Simulation summary

Crystal; Symmetry; System; Functional; Result; measured
Suzuki phase Na6MnCl8; -; neutral vacant Cl site (5-fold site), supercell of 30 atoms; HSE; "calculated largest Eg near the Fermi energy 2.961 eV; calculated energy of the lowest unoccupied state relative to the highest occupied state 0.873 eV; total spin moment ms of the cell 9 μ_B; largest atomic spin magnetic moment 4.487 μ_B"; -
Al5BP6; Cm; -; r2SCAN0; "calculated largest Eg near the Fermi energy 2.813 eV; calculated energy of the lowest unoccupied state relative to the highest occupied state 2.813 eV"; -
ordered Ge1.5Si1.5N4; Pm; Ga substitutional on Ge (site 2 of 3), 1 in every 6 substituted; GGA-PBEsol; "calculated largest Eg near the Fermi energy 3.311 eV; calculated energy of the lowest unoccupied state relative to the highest occupied state 0.000 eV"; -
Se; P3121; -; PBE+D3(BJ); "calculated largest Eg near the Fermi energy 0.445 eV; calculated energy of the lowest unoccupied state relative to the highest occupied state 0.445 eV"; band gap 1.8 eV (298 K)